transition-state theory on optB88-vdW//r2SCAN+rVV10 (no better than guessing on published processes) gives the initial uptake of methoxo(methyl)bis(methylcyclopentadienyl)hafnium after the inhibitor butanal (100 Pa; a full layer wherever it stays) on bare W(110) versus amorphous SiO2 with 4.1 OH per nm² (precursor at 10 Pa) (remark: r2SCAN+rVV10 missed its lab check on sticking probabilities; first steps on ideal surfaces, not a film's selectivity; one patch of a glass that a learned potential made; the reference surface relaxed to a lower form; the slab has a lower form; this approach missed its lab check on selectivity; uptake on W(110) may be too high) a log10 of the uptake rate ratio of W(110) to SiO2 at 150 °C of -19.0, a log10 of the uptake rate ratio of W(110) to SiO2 at 250 °C of -17.0 and a log10 of the uptake rate ratio of W(110) to SiO2 at 350 °C of -15.4.